β-Ga$_2$O$_3$, substitutional Fe impurity at the Ga site, charge -1, spin 2, on the Ga site with 6 O at a mean 2.00 Å, about Cs symmetry, nucleus: Ga with 6 O at 1.95 to 2.10 Å, 3.11 Å from the atom with the most spin, mean of 2 alike by DD-PBE0 on HSE06 geometries (remark: the isotropic part lacks core polarization) => ⁶⁹Ga isotropic hyperfine coupling 2.76 MHz, anisotropic part (A∥ − a$_{iso}$)/2 of the ⁶⁹Ga hyperfine interaction 0.60 MHz